Within MACE-MPA-0 (machine-learned potential), rhombohedral PtMo₂ [R32] is found to have an elastic constant C44 of 83.43 GPa, a polycrystalline Poisson's ratio ν (Hill average) of 0.347, a polycrystalline longitudinal sound velocity of 5.095 km s⁻¹, a speed of sound (shear waves, polycrystal) of 2.463 km s⁻¹ and a Debye temperature from elastic wave velocities of 332.3 K.
Within rev-vdW-DF2, CuFeSeTe [Pmm2] (-0.8% biaxial strain in the (001) plane) is found to have an average volume per atom of 21.3 Å^3/atom.
Within PBE+D3(BJ), HgO [P3221] is found to have a static relative permittivity of 12.2. Experimentally, HgO (yellow, Pnma) has a static permittivity of 9.4 (298 K, at 100 kHz).
Within PET-OMAD-S (machine-learned potential), Sc5AlN6 [C2/m] (+1.6% biaxial strain in the (001) plane) is found to have an average volume per atom of 10.9 Å^3/atom.
Within AM05, tetragonal Sn₂SrCaO₆ [P4/mmm] is found to have an electron effective mass of 0.18 m_0.
Within PBE0, trigonal ScInN₂ [P3m1] is found to have a calculated band gap E_g of 3.18 eV.
tetragonal ZnAg₂SiSe₄ [I4̄] was studied in PET-OMat-S (machine-learned potential), where its shear modulus (VRH average) equals 17.45 GPa, its isotropic Young's modulus in the Voigt–Reuss–Hill (VRH) scheme equals 47.01 GPa, its elastic constant C11 equals 69.50 GPa, its elastic constant C12 equals 44.74 GPa, its elastic constant C13 equals 43.34 GPa and its elastic constant C33 equals 60.46 GPa.
tetragonal AlGaSc₃N₅ [I4mm] was studied in WC (remark: doubtful: the gap is so narrow that the bands may be inverted), where its electron effective mass equals 0.21 m_0.
Within r²SCAN, HfW2TiO8 [Cmmm] is found to have a unit-cell edge length a of 6.688 angstrom, a b lattice parameter of 6.903 angstrom, a unit-cell parameter c of 5.902 angstrom, a mass density of 8.800 g cm⁻³, an average nearest-neighbor distance ⟨d_NN⟩ of 1.992 angstrom and a minimum first-shell coordination distance d_min of Hf of 2.047 angstrom.
monoclinic Ni₂Pt₂GeSi₃ [Pm] (ε_[001] = +1.2%, uniaxial) was studied in GGA-PBE, where its average volume per atom equals 14.2 Å^3/atom.
Within GGA-PBEsol, CdSnO3 [C2/m] (on the lattice of ZnSnO3) is found to have a m_h* (harmonic average over directions) of 1.389 m_0.
Within AM05, tetragonal TiGeO₄ [P4̄2₁m] is found to have an average volume per atom of 10.1 Å^3/atom.